DFT results

Within r2SCAN, NiRh$_{2}$S$_{2}$ (No. 72) is found to have a magnetic moment per atom of 0.0 μ_B/atom.
Within r2SCAN, MnSe$_{6}$Zr$_{3}$ (No. 148) is found to have a magnetic moment per atom of 0.0 μ_B/atom.
Ga$_{4}$Ni$_{2}$Ti$_{3}$ (No. 12) was studied in r2SCAN, where its magnetic moment per atom equals 0.2 μ_B/atom.
Within r2SCAN+rVV10, europium polonide (EuPo) (No. 225) is found to have a magnetic moment per atom of 3.5 μ_B/atom.
Within r2SCAN, Ga$_{2}$NbV (No. 123) is found to have a magnetic moment per atom of 0.0 μ_B/atom.
Ba2Cu(BO3)2 (C2/m) was studied in r2SCAN, where its magnetic moment per atom equals 0.0 μ_B/atom.
Within r2SCAN, AgF$_{9}$Rb$_{3}$Zn$_{2}$ (No. 164) is found to have a magnetic moment per atom of 0.1 μ_B/atom.
FeO$_{6}$SbTi (No. 102) was studied in r2SCAN+U, where its magnetic moment per atom equals 0.0 μ_B/atom.